Calculated properties

MACE-MPA-0 (machine-learned potential) predicts that MoPtMn2 in F-43m has a volume of 14.8 Å³/atom.

DFT-PBE gives ZnCuSi in P-62m (at the lattice parameters of ScCuSi) a density of states within about 0.2 eV of the Fermi energy of 0.414 states/eV per atom.

AM05 gives Sr2FeNiO6 in P4/mmm (under +3.38% shear between [001] and [100]) a density of states within about 0.2 eV of the Fermi energy of 0.602 states/eV per atom and a maximum atom-resolved spin moment of 2.593 Bohr magnetons.

MACE-MPA-0 (machine-learned potential) predicts that AgAl5 in P2/m has a Hill-averaged shear modulus G_H of 21.89 GPa and a Young's modulus (Voigt–Reuss–Hill average) of 60.30 GPa.

DFT-PBE gives FeAsS in P21/c (under +6.75% shear between [100] and [010]) an electron effective mass m* of 2.91 m₀.

HSE06@PBE gives Y2In2AlN5 in Imm2 (at 9 GPa) a calculated smallest direct gap of 2.846 eV.

DFT-PBE gives PdAg2 in Immm a cell parameter a of 2.904 Å, a b of 4.033 Å, a c-axis length of 8.640 Å, a crystal density of 10.57 g/cm3, an average nearest-neighbour interatomic distance of 2.856 Å and a minimum first-shell distance around Ag of 2.852 Å.

SevenNet-l3i5+D3(BJ) (machine-learned potential) predicts that ilmenite CdSnO3 in R-3 has a volume of 13.3 Å³/atom.

MACE-MPA-0 (machine-learned potential) predicts that ScLaAl2O6 in P-3m1 has a C44 of 121.3 GPa, a Poisson's ratio ν_H in the Hill approximation of 0.319, a v_L (polycrystal) of 7.183 km/s, a polycrystalline transverse sound velocity of 3.706 km/s and a Debye temperature from elastic constants of 539.5 K.

LAK gives W3NbSe5Te3 in P3m1 (remark: doubtful: it includes the strain energy of another functional's geometry) a formation energy from the elements of -0.35 eV/atom.

r2SCAN+rVV10 predicts that a nanosheet of Hf2Pt2Se3S5 (in-plane ε_xx = ε_yy = +1.5%) has an E_vac − E_VBM of 6.10 eV.

DFT-PBEsol predicts that ScTaO4 in Pc has a formation energy from the elements of -3.28 eV/atom.